{"compound": "CuGaSn", "space_group": "R-3m", "system": "(10-11) surface, 11.0 Å film", "method": "TASK", "density of states within about 0.2 eV of the Fermi level [states/eV per atom]": 0.280}
{"compound": "tetragonal FePt2(101) slab", "space_group": "I41/amd", "system": "7.6 Å thick film", "method": "r2SCAN meta-GGA", "density of states within about 0.2 eV of the Fermi level [states/eV per atom]": 0.682, "spin polarisation near the Fermi level [%]": -29.13, "largest spin moment on one atom [μB]": 3.537}
{"compound": "tetragonal Ta2TiO6(001) slab", "space_group": "P42/mnm", "system": "13.3 Å thick film", "method": "r2SCAN meta-GGA", "density of states within about 0.2 eV of the Fermi level [states/eV per atom]": 0.258, "spin polarisation near the Fermi level [%]": 85.45, "largest spin moment on one atom [μB]": 0.636}
{"compound": "tetragonal V3Mo2Rh(101) slab", "space_group": "P4/mmm", "system": "8.6 Å thick film", "method": "DFT (PBEsol)", "density of states within about 0.2 eV of the Fermi level [states/eV per atom]": 1.028}